Relaxed structures from a DFT study of interstitial H near the interface of orthorhombic HfO2(100) on amorphous SiO2

They can include metastable forms and reference structures, such as a clean host or a free molecule. Learned potentials proposed many of the starting structures, and made any amorphous part.

A periodic cell (HHf50O174Si37, charge -1), relaxed in r2SCAN:
262
Lattice="11.2608 0 0 0.0512 11.2991 0 0 0 25.829" pbc="T T T"
O 2.92 5.952 0.117
O 11.177 10.143 0.054
O 7.245 8.813 0.205
O 9.312 1.906 0.297
Hf 5.382 2.43 0.269
O 0.384 6.714 0.329
O 4.896 7.666 0.255
O 2.489 10.959 0.26
O 4.966 4.24 0.457
Hf 9.032 4.071 0.994
Hf 2.214 1.74 1.086
Hf 1.189 4.998 1.099
Hf 3.537 9.315 1.116
Hf 11.243 8.506 1.231
Hf 6.82 10.582 1.339
Hf 4.588 5.917 1.438
Hf 8.196 7.393 1.372
Hf 10.372 0.565 1.465
O 4.151 1.49 1.581
O 8.804 10.652 1.726
O 10.866 3.713 1.885
O 6.564 6.344 1.892
O 1.865 8.417 1.881
O 5.198 10.016 2.378
O 0.857 1.065 2.464
O 1.988 3.244 2.493
O 7.67 3.403 2.487
O 2.862 5.469 2.495
O 6.528 0.88 2.634
O 8.868 5.631 2.551
O 9.824 7.943 2.572
O 4.129 7.751 2.705
O 11.008 10.172 2.704
O 0.599 6.19 2.927
O 7.416 8.809 2.917
O 2.953 10.735 2.942
O 9.703 1.613 3.097
O 5.111 4.744 3.114
Hf 4.621 0.658 3.545
H 4.971 2.596 3.521
Hf 7.019 5.143 3.593
Hf 2.35 7.244 3.631
Hf 0.178 2.837 3.672
Hf 9.219 9.703 3.725
Hf 7.8 1.889 3.938
Hf 3.477 3.89 3.943
Hf 10.188 6.313 4.036
Hf 5.599 8.605 3.984
Hf 1.274 10.827 4.008
O 3.171 1.772 4.464
O 10.26 4.239 4.532
O 1.22 8.739 4.492
O 8.069 11.108 4.549
O 5.958 6.662 4.636
O 0.415 1.272 5.037
O 9.467 8.087 5.045
O 4.98 10.385 4.997
O 7.175 3.613 5.073
O 2.761 5.788 5.064
O 1.612 3.544 5.231
O 8.43 5.808 5.229
O 6.099 1.321 5.276
O 3.891 8.072 5.255
O 10.631 10.326 5.272
O 9.059 2.053 5.736
O 4.566 4.196 5.745
O 0.173 6.524 5.712
O 6.908 8.886 5.688
O 2.322 10.977 5.803
Hf 4.532 6.316 6.22
Hf 6.789 10.901 6.244
Hf 2.222 1.782 6.289
Hf 9.02 4.076 6.287
Hf 0.041 8.604 6.261
Hf 10.241 0.641 6.579
Hf 5.802 2.884 6.649
Hf 1.346 5.111 6.62
Hf 7.995 7.403 6.557
Hf 3.612 9.65 6.601
O 6.344 6.185 7.148
O 1.877 8.507 7.133
O 4.065 1.714 7.167
O 10.857 3.975 7.168
O 8.586 10.807 7.183
O 0.747 1.136 7.598
O 9.804 7.93 7.606
O 5.366 10.217 7.645
O 7.572 3.435 7.728
O 3.114 5.644 7.671
O 8.699 5.673 7.834
O 4.237 7.947 7.845
O 10.951 10.165 7.81
O 6.462 1.17 7.942
O 1.946 3.377 7.925
O 0.73 6.241 8.341
O 7.453 8.515 8.338
O 9.685 1.755 8.424
O 5.201 3.929 8.439
O 3.031 10.779 8.392
Hf 2.465 7.403 8.844
Hf 4.685 0.644 8.926
Hf 0.138 2.884 8.924
Hf 6.888 5.205 8.905
Hf 9.144 9.702 8.85
Hf 10.132 6.408 9.147
Hf 1.17 10.797 9.12
Hf 7.856 1.93 9.33
Hf 3.377 4.035 9.325
Hf 5.639 8.682 9.274
O 1.183 8.739 9.647
O 5.638 6.582 9.694
O 10.233 4.34 9.816
O 8.187 11.218 9.943
O 3.476 1.956 9.966
O 0.587 1.228 10.102
O 2.691 5.825 10.242
O 9.531 8.145 10.213
O 5.099 10.441 10.245
O 10.625 10.349 10.336
O 7.236 3.71 10.414
O 8.344 5.964 10.389
O 3.834 8.179 10.529
O 6.115 1.461 10.603
O 1.555 3.543 10.607
O 11.23 6.554 11.003
O 6.935 8.922 10.963
O 9.078 2.208 11.148
O 4.59 4.288 11.057
O 2.217 10.822 11.114
Hf 4.421 6.39 11.425
Hf 0.104 8.646 11.406
Hf 2.143 1.559 11.482
Hf 8.983 4.273 11.475
Hf 6.687 10.935 11.637
Hf 9.93 0.424 11.653
Hf 1.208 5.274 11.821
Hf 8.184 7.547 11.822
Hf 5.868 3.05 12.085
O 6.339 6.334 12.153
O 1.787 8.225 12.297
Hf 3.32 9.484 12.267
O 10.795 3.997 12.492
O 0.262 1.489 12.606
O 8.422 11.038 12.565
O 2.982 5.804 12.815
O 3.453 1.026 12.936
O 9.852 8.172 12.868
O 10.96 10.307 12.91
O 8.745 5.798 12.972
O 6.071 1.268 13.11
O 5.145 10.359 13.056
O 1.9 3.282 13.226
O 7.437 3.789 13.214
O 4.584 7.724 13.156
Si 0.285 2.891 13.379
O 7.26 8.244 13.544
O 4.54 3.428 13.599
Si 6.065 7.206 13.561
Si 4.766 0.518 13.752
O 0.771 5.848 13.76
Si 10.31 9.274 13.989
Si 7.781 5.141 14.123
O 2.714 9.862 14.161
Si 2.252 6.119 14.299
Si 3.148 3.509 14.365
O 6.448 5.989 14.614
O 0.311 8.725 14.827
O 11.065 2.737 14.864
O 9.187 9.615 15.109
O 2.856 4.881 15.161
O 2.532 7.429 15.178
Si 1.889 8.921 15.159
O 4.742 0.681 15.387
O 2.838 2.353 15.47
O 8.673 4.973 15.462
O 0.417 0.306 15.959
Si 11.085 1.786 16.16
Si 4.083 1.83 16.355
O 9.514 7.35 16.418
O 9.52 1.608 16.52
O 5.031 3.157 16.54
Si 9.213 8.941 16.593
Si 9.402 5.762 16.682
O 1.822 9.518 16.693
O 10.8 5.003 16.997
Si 0.595 10.472 17.138
O 0.599 2.627 17.305
O 7.483 3.061 17.285
O 7.785 9.128 17.39
O 10.439 9.681 17.389
Si 6.031 3.571 17.738
Si 8.704 2.163 17.789
O 3.676 1.392 17.878
Si 11.075 3.814 18.077
O 8.641 5.555 18.081
O 6.101 5.142 18.157
O 0.867 0.016 18.491
O 8.124 0.882 18.568
O 9.726 3.086 18.659
Si 7.111 8.891 18.867
O 5.576 2.728 19.042
Si 7.357 5.79 18.994
O 5.498 9.046 19.154
Si 4.254 1.851 19.345
O 0.696 4.359 19.286
O 7.34 7.361 19.284
O 1.264 6.958 19.657
Si 8.484 0.078 19.915
O 7.877 9.908 19.871
Si 0.4 10.996 19.988
O 10.059 0.019 20.133
O 0.609 9.424 20.141
O 4.703 0.553 20.171
Si 1.196 5.475 20.307
O 3.302 2.686 20.386
O 7.514 5.049 20.417
O 3.126 8.727 20.439
Si 1.58 8.248 20.596
Si 4.743 8.763 20.587
O 2.706 5.175 20.773
O 1.12 0.544 21.124
O 7.915 0.949 21.119
O 5.123 4.359 21.174
O 5.234 7.399 21.31
Si 3.589 3.98 21.361
O 0.249 5.488 21.621
Si 4.773 0.143 21.74
Si 6.618 4.621 21.691
O 5.205 9.89 21.661
O 1.086 7.906 22.101
O 7.241 3.263 22.28
Si 7.31 1.665 22.391
O 3.354 0.283 22.453
Si 1.793 0.604 22.584
O 5.819 1.048 22.585
O 6.516 5.764 22.832
Si 0.476 6.569 22.822
Si 5.471 7.011 22.875
O 3.318 3.845 22.958
O 1.635 2.037 23.309
O 4.08 6.681 23.597
O 1.183 10.829 23.609
O 8.28 1.363 23.656
O 10.37 6.673 23.663
O 6.139 8.223 23.727
O 1.641 6.155 23.833
Si 2.707 2.935 24.149
Si 2.833 6.932 24.644
O 3.917 2.049 24.802
O 2.628 8.46 25.125
Si 8.018 1.79 25.183
Si 5.831 8.675 25.236
Si 1.111 10.993 25.207
Si 10.167 6.33 25.265
O 7.336 3.23 25.451
O 10.64 4.719 25.534
O 2.01 3.43 25.574
O 5.164 10.099 25.624
O 0.562 1.171 25.732
O 6.856 0.801 25.757
O 8.578 5.826 25.803
O 9.684 7.897 25.826

A periodic cell (HHf50O174Si37, charge -1), relaxed in HSE06:
262
Lattice="11.2608 0 0 0.0512 11.2991 0 0 0 25.829" pbc="T T T"
O 9.698 7.951 0.021
O 11.187 10.179 0.042
O 2.932 5.964 0.098
O 6.706 1.087 0.203
O 4.956 7.608 0.209
O 7.27 8.792 0.208
O 9.277 1.911 0.317
O 0.4 6.754 0.34
O 2.458 10.88 0.382
O 4.873 4.086 0.463
Hf 2.388 1.783 0.954
Hf 9.102 4.123 0.968
Hf 1.192 4.984 1.044
Hf 3.582 9.269 1.072
Hf 11.261 8.554 1.224
Hf 6.825 10.617 1.241
Hf 4.62 5.83 1.333
Hf 10.409 0.585 1.435
Hf 8.209 7.391 1.394
Hf 5.841 2.755 1.478
O 4.232 1.498 1.719
O 8.819 10.624 1.698
O 10.897 3.731 1.882
O 6.578 6.263 1.883
O 1.885 8.438 1.889
O 5.258 9.999 2.336
O 0.912 1.079 2.446
O 2.028 3.307 2.471
O 7.621 3.336 2.478
O 2.971 5.532 2.514
O 8.855 5.591 2.59
O 9.867 7.911 2.575
O 6.649 0.721 2.719
O 4.163 7.783 2.656
O 11.02 10.178 2.694
O 5.186 4.425 2.956
O 0.663 6.186 2.966
O 7.463 8.721 2.961
O 9.731 1.622 3.103
O 3.031 10.732 3.057
H 5.521 2.393 3.424
Hf 4.682 0.603 3.583
Hf 0.223 2.819 3.617
Hf 7.026 5.154 3.64
Hf 2.392 7.298 3.599
Hf 9.242 9.684 3.702
Hf 5.618 8.588 3.944
Hf 7.848 1.819 4.024
Hf 3.39 4.056 3.981
Hf 10.237 6.297 4.034
Hf 1.295 10.842 3.974
O 3.432 1.966 4.491
O 10.293 4.236 4.54
O 5.858 6.573 4.538
O 1.256 8.753 4.507
O 8.146 11.072 4.617
O 0.502 1.284 5.024
O 5.061 10.342 5.003
O 7.236 3.595 5.072
O 2.766 5.801 5.059
O 9.522 8.092 5.058
O 1.643 3.558 5.222
O 8.433 5.824 5.225
O 3.919 8.07 5.243
O 10.685 10.338 5.268
O 6.181 1.275 5.36
O 4.646 4.254 5.703
O 0.181 6.529 5.732
O 6.925 8.812 5.684
O 9.12 2.051 5.752
O 2.434 11.048 5.758
Hf 4.56 6.332 6.245
Hf 2.286 1.801 6.259
Hf 9.055 4.078 6.278
Hf 0.073 8.613 6.254
Hf 6.841 10.834 6.28
Hf 10.303 0.634 6.581
Hf 1.345 5.119 6.639
Hf 8.073 7.412 6.586
Hf 3.639 9.654 6.59
Hf 5.821 2.884 6.653
O 6.386 6.221 7.129
O 1.911 8.537 7.137
O 4.1 1.754 7.199
O 10.884 3.987 7.181
O 8.636 10.816 7.215
O 0.8 1.152 7.583
O 9.854 7.944 7.636
O 5.383 10.215 7.649
O 7.592 3.44 7.717
O 3.127 5.66 7.655
O 8.733 5.678 7.832
O 4.261 7.955 7.844
O 10.992 10.181 7.809
O 1.973 3.391 7.922
O 6.485 1.17 7.98
O 0.76 6.251 8.346
O 7.493 8.551 8.335
O 9.725 1.763 8.426
O 5.225 3.965 8.417
O 3.065 10.79 8.377
Hf 2.491 7.409 8.846
Hf 4.709 0.646 8.937
Hf 0.17 2.878 8.921
Hf 6.914 5.208 8.893
Hf 9.196 9.708 8.867
Hf 1.213 10.794 9.125
Hf 10.165 6.403 9.165
Hf 7.89 1.928 9.333
Hf 3.405 4.027 9.329
Hf 5.671 8.684 9.276
O 5.674 6.591 9.689
O 1.209 8.74 9.652
O 10.272 4.341 9.829
O 3.516 1.966 9.986
O 8.254 11.23 9.981
O 0.632 1.228 10.088
O 2.722 5.82 10.233
O 9.559 8.141 10.226
O 5.139 10.443 10.242
O 10.667 10.348 10.34
O 7.265 3.71 10.397
O 8.373 5.961 10.383
O 3.864 8.178 10.521
O 6.156 1.46 10.618
O 1.592 3.538 10.614
O 4.629 4.3 11.041
O 11.262 6.552 11.005
O 6.968 8.931 10.958
O 2.252 10.824 11.104
O 9.098 2.214 11.15
Hf 4.441 6.389 11.416
Hf 0.123 8.643 11.415
Hf 2.153 1.558 11.489
Hf 9.001 4.269 11.474
Hf 9.92 0.414 11.651
Hf 6.704 10.937 11.652
Hf 1.223 5.258 11.829
Hf 8.198 7.543 11.821
Hf 5.882 3.046 12.082
O 6.358 6.341 12.147
O 1.81 8.225 12.29
Hf 3.335 9.48 12.272
O 10.805 3.99 12.505
O 0.268 1.486 12.587
O 8.426 11.058 12.592
O 2.998 5.796 12.806
O 3.451 1.011 12.942
O 9.863 8.166 12.866
O 10.953 10.298 12.906
O 8.754 5.794 12.966
O 6.067 1.271 13.114
O 4.6 7.718 13.146
O 5.156 10.363 13.054
O 7.443 3.796 13.204
O 1.877 3.274 13.255
Si 0.265 2.868 13.395
O 7.269 8.245 13.536
O 4.521 3.415 13.564
Si 6.08 7.207 13.553
Si 4.766 0.517 13.753
O 0.796 5.841 13.756
Si 10.31 9.268 13.991
Si 7.791 5.143 14.116
O 2.724 9.853 14.156
Si 2.273 6.115 14.292
Si 3.149 3.505 14.361
O 6.458 5.99 14.601
O 10.961 2.666 14.848
O 0.318 8.72 14.812
Si 1.894 8.915 15.149
O 9.186 9.605 15.106
O 2.881 4.881 15.153
O 2.542 7.427 15.169
O 4.739 0.672 15.383
O 2.835 2.348 15.457
O 8.678 4.978 15.454
O 0.367 0.297 15.961
Si 11.005 1.76 16.181
Si 4.078 1.826 16.34
O 9.485 7.351 16.415
O 5.027 3.15 16.497
O 9.462 1.551 16.614
Si 9.197 8.94 16.595
Si 9.381 5.768 16.689
O 1.819 9.521 16.672
O 10.776 5.02 17.032
Si 0.583 10.457 17.125
O 0.535 2.633 17.285
O 7.458 3.083 17.288
O 7.774 9.151 17.396
O 10.439 9.654 17.372
Si 5.997 3.595 17.706
O 3.659 1.4 17.852
Si 8.648 2.179 17.854
Si 11.043 3.814 18.093
O 6.055 5.174 18.09
O 8.594 5.57 18.068
O 0.915 11.288 18.477
O 8 0.993 18.72
O 9.69 3.112 18.679
Si 7.059 8.909 18.858
O 5.515 2.785 19.013
Si 7.296 5.807 18.957
O 5.447 9.06 19.141
Si 4.228 1.865 19.317
O 0.675 4.313 19.312
O 7.286 7.374 19.255
O 1.276 6.878 19.658
O 7.779 9.93 19.881
Si 0.337 10.922 19.941
Si 8.42 0.08 19.98
O 0.549 9.344 20.04
O 10.047 11.241 20.005
O 4.712 0.562 20.112
O 3.266 2.66 20.366
O 7.423 5.039 20.362
Si 1.163 5.419 20.351
O 3.077 8.697 20.381
Si 1.541 8.209 20.545
Si 4.682 8.778 20.568
O 2.632 5.09 20.898
O 0.978 0.442 21.125
O 5.064 4.317 21.225
O 8.007 0.835 21.318
O 5.212 7.431 21.291
Si 3.544 3.888 21.428
O 0.181 5.506 21.636
Si 4.676 0.188 21.692
Si 6.577 4.593 21.66
O 5.047 9.917 21.662
O 1.049 7.923 22.061
O 7.245 3.242 22.209
O 3.248 0.451 22.33
Si 7.239 1.655 22.442
O 5.738 1.07 22.523
Si 1.678 0.661 22.552
O 6.52 5.761 22.777
Si 0.459 6.6 22.811
Si 5.482 7.006 22.836
O 3.321 3.655 23.016
O 1.352 2.131 23.143
O 4.103 6.668 23.574
O 1.244 10.863 23.647
O 10.376 6.731 23.681
O 6.181 8.199 23.692
O 8.054 1.423 23.815
O 1.643 6.202 23.806
Si 2.47 2.835 24.137
Si 2.86 6.929 24.614
O 3.263 1.694 24.926
O 2.695 8.451 25.116
Si 5.879 8.632 25.203
Si 1.156 11.026 25.237
Si 7.884 1.941 25.314
Si 10.193 6.403 25.279
O 1.871 3.548 25.521
O 10.66 4.776 25.543
O 5.226 10.064 25.577
O 7.433 3.443 25.666
O 0.585 1.189 25.753
O 8.628 5.887 25.821

A periodic cell (HHf50O174Si37, charge -1), relaxed in HSE06:
262
Lattice="11.2608 0 0 0.0512 11.2991 0 0 0 25.829" pbc="T T T"
O 8.613 5.862 0.008
O 9.698 7.921 0.035
O 11.165 10.16 0.045
O 6.795 0.98 0.139
O 2.952 5.971 0.116
O 4.96 7.636 0.236
O 7.277 8.801 0.223
O 9.312 1.919 0.308
O 0.396 6.72 0.35
O 2.434 10.871 0.345
O 4.848 4.099 0.783
Hf 2.412 1.75 0.906
Hf 9.092 4.104 0.983
Hf 1.215 4.957 1.042
Hf 3.568 9.33 1.125
Hf 11.278 8.527 1.233
Hf 6.836 10.593 1.298
Hf 5.87 2.593 1.38
Hf 4.602 5.946 1.41
Hf 8.212 7.381 1.404
Hf 10.426 0.582 1.451
O 4.243 1.242 1.546
O 8.816 10.659 1.744
O 10.903 3.754 1.901
O 6.585 6.235 1.911
O 1.902 8.398 1.887
O 2.058 3.253 2.416
O 5.27 10.001 2.395
O 0.916 1.062 2.458
O 7.55 3.376 2.46
O 2.97 5.467 2.541
O 8.857 5.59 2.613
O 9.868 7.909 2.579
O 6.589 0.859 2.696
O 4.181 7.751 2.7
O 11.027 10.169 2.699
O 7.463 8.741 2.947
O 0.675 6.186 2.972
O 3.008 10.642 3.02
O 9.735 1.66 3.089
H 5.106 5.029 3.217
O 5.07 2.793 3.277
Hf 4.603 0.633 3.54
Hf 0.273 2.822 3.618
Hf 2.387 7.263 3.632
Hf 7.053 5.179 3.681
Hf 9.248 9.683 3.717
Hf 3.495 3.92 3.918
Hf 7.881 1.846 4.025
Hf 10.256 6.29 4.045
Hf 5.628 8.622 3.993
Hf 1.292 10.846 3.996
O 3.214 1.771 4.479
O 10.319 4.226 4.549
O 1.249 8.738 4.505
O 5.971 6.644 4.613
O 8.123 11.098 4.577
O 5.033 10.393 5.014
O 0.454 1.297 5.051
O 7.269 3.612 5.071
O 2.793 5.823 5.094
O 9.521 8.083 5.057
O 1.701 3.56 5.198
O 8.458 5.816 5.233
O 6.177 1.327 5.322
O 3.948 8.086 5.262
O 10.674 10.335 5.265
O 4.669 4.253 5.688
O 0.192 6.523 5.739
O 6.947 8.874 5.689
O 9.103 2.045 5.768
O 2.351 10.989 5.807
Hf 4.557 6.331 6.243
Hf 2.258 1.782 6.287
Hf 9.08 4.077 6.293
Hf 0.077 8.608 6.258
Hf 6.823 10.892 6.27
Hf 10.296 0.632 6.592
Hf 1.386 5.114 6.621
Hf 8.053 7.419 6.579
Hf 3.635 9.659 6.605
Hf 5.836 2.895 6.652
O 6.389 6.217 7.147
O 1.913 8.515 7.142
O 4.105 1.748 7.173
O 10.91 3.974 7.174
O 8.626 10.815 7.203
O 0.786 1.143 7.61
O 9.845 7.943 7.627
O 5.39 10.224 7.65
O 7.602 3.446 7.724
O 3.15 5.648 7.678
O 8.743 5.678 7.83
O 10.988 10.175 7.81
O 1.982 3.385 7.921
O 4.26 7.959 7.854
O 6.489 1.177 7.964
O 0.77 6.243 8.344
O 7.49 8.536 8.339
O 9.724 1.769 8.43
O 5.232 3.954 8.425
O 3.064 10.798 8.389
Hf 4.712 0.652 8.932
Hf 0.174 2.884 8.927
Hf 6.92 5.212 8.898
Hf 2.49 7.406 8.852
Hf 9.186 9.706 8.861
Hf 1.207 10.796 9.132
Hf 10.173 6.406 9.157
Hf 7.891 1.934 9.334
Hf 3.41 4.035 9.33
Hf 5.67 8.686 9.278
O 5.674 6.592 9.697
O 1.211 8.742 9.655
O 10.271 4.343 9.824
O 3.513 1.965 9.98
O 8.246 11.233 9.969
O 0.624 1.23 10.102
O 2.724 5.824 10.245
O 9.562 8.143 10.221
O 5.143 10.45 10.237
O 10.662 10.349 10.339
O 7.267 3.714 10.405
O 8.378 5.964 10.383
O 3.868 8.183 10.531
O 6.155 1.466 10.611
O 1.593 3.542 10.611
O 4.629 4.301 11.047
O 11.264 6.554 11.004
O 6.971 8.935 10.958
O 9.102 2.217 11.149
O 2.251 10.826 11.111
Hf 4.445 6.393 11.423
Hf 0.122 8.645 11.415
Hf 2.158 1.562 11.49
Hf 9.006 4.274 11.475
Hf 6.708 10.941 11.646
Hf 9.932 0.421 11.651
Hf 1.23 5.265 11.83
Hf 8.2 7.545 11.819
Hf 5.888 3.052 12.083
O 6.362 6.343 12.152
O 1.808 8.226 12.294
Hf 3.334 9.481 12.277
O 10.812 3.994 12.5
O 0.275 1.489 12.597
O 8.431 11.063 12.582
O 3.003 5.801 12.813
O 3.456 1.019 12.942
O 9.864 8.17 12.865
O 10.954 10.301 12.908
O 8.76 5.798 12.967
O 6.074 1.274 13.109
O 5.157 10.368 13.051
O 1.889 3.281 13.248
O 7.449 3.8 13.208
O 4.605 7.721 13.154
Si 0.277 2.878 13.393
O 7.274 8.249 13.536
O 4.532 3.42 13.572
Si 6.086 7.211 13.558
Si 4.773 0.522 13.75
O 0.798 5.842 13.758
Si 10.309 9.271 13.99
Si 7.796 5.147 14.119
O 2.724 9.853 14.162
Si 2.274 6.116 14.297
Si 3.157 3.508 14.363
O 6.465 5.996 14.606
O 0.315 8.723 14.815
O 10.99 2.691 14.852
O 9.181 9.605 15.104
O 2.883 4.882 15.158
O 2.538 7.428 15.176
Si 1.89 8.917 15.153
O 4.748 0.679 15.381
O 2.84 2.35 15.457
O 8.682 4.982 15.458
O 0.372 0.304 15.956
Si 11.02 1.772 16.175
Si 4.084 1.828 16.34
O 9.484 7.355 16.421
O 5.024 3.157 16.504
O 9.47 1.57 16.582
Si 9.189 8.943 16.594
Si 9.382 5.771 16.694
O 1.811 9.524 16.677
O 10.777 5.021 17.037
Si 0.575 10.462 17.121
O 0.542 2.635 17.293
O 7.459 3.085 17.276
O 7.764 9.15 17.394
O 10.428 9.665 17.37
Si 6.003 3.597 17.708
Si 8.651 2.177 17.828
O 3.672 1.395 17.853
Si 11.039 3.813 18.096
O 6.06 5.172 18.103
O 8.598 5.572 18.076
O 0.899 11.296 18.474
O 8.014 0.966 18.667
O 9.685 3.103 18.671
Si 7.052 8.911 18.858
O 5.532 2.779 19.014
Si 7.302 5.809 18.966
O 5.44 9.061 19.149
Si 4.238 1.867 19.317
O 0.657 4.315 19.324
O 7.282 7.378 19.257
O 1.244 6.889 19.662
O 7.774 9.934 19.878
Si 0.33 10.931 19.94
Si 8.414 0.085 19.955
O 0.546 9.355 20.047
O 10.04 11.247 20.027
O 4.717 0.573 20.128
O 3.273 2.676 20.352
O 7.435 5.053 20.378
Si 1.156 5.427 20.35
O 3.069 8.689 20.39
Si 1.528 8.212 20.553
Si 4.674 8.781 20.577
O 2.642 5.114 20.86
O 0.989 0.456 21.109
O 5.067 4.344 21.214
O 7.969 0.882 21.258
O 5.212 7.441 21.308
Si 3.546 3.913 21.401
Si 4.678 0.194 21.706
Si 6.575 4.614 21.67
O 0.201 5.495 21.656
O 5.039 9.921 21.669
O 1.036 7.924 22.069
O 7.223 3.259 22.232
O 3.247 0.455 22.34
Si 7.241 1.668 22.427
Si 1.673 0.664 22.542
O 5.748 1.064 22.547
O 6.517 5.778 22.793
Si 0.464 6.597 22.827
Si 5.48 7.026 22.855
O 3.305 3.686 22.987
O 1.346 2.134 23.131
O 4.107 6.682 23.599
O 1.215 10.863 23.626
O 10.376 6.713 23.693
O 6.172 8.224 23.713
O 8.117 1.424 23.763
O 1.651 6.218 23.825
Si 2.464 2.856 24.106
Si 2.863 6.947 24.639
O 3.298 1.738 24.886
O 2.692 8.466 25.14
Si 5.877 8.658 25.225
Si 1.121 11.005 25.218
Si 7.941 1.898 25.275
Si 10.189 6.372 25.289
O 1.865 3.558 25.487
O 10.639 4.747 25.542
O 5.226 10.08 25.629
O 0.585 1.177 25.744
O 7.407 3.372 25.651
